First-principles data

Compound  System  Theory  Remark  Transition level above valence band of amorphous In2O3 (+2/+1) [eV]
V_O + Cl near the interface of a-HfO2 on a-In2O3  within non-crystalline HfO2, 2.0 Å from interface no. 1  r²SCAN  one site in one model; a metastable level in HSE06; the same calculation in HSE06 missed its lab check  0.24